According to HSE06-D3(BJ)//r²SCAN+rVV10, a neutral O atom on P's site in bare GaP(110) surface (surface cell area 1.25 nm²) (remark: r2SCAN+rVV10 missed its lab check; includes a rearrangement of the surface) has a total-energy difference E_3rd layer − E_6th layer of 0.00 eV and an energy change on moving the atom from the sixth to the fourth layer of -0.10 eV.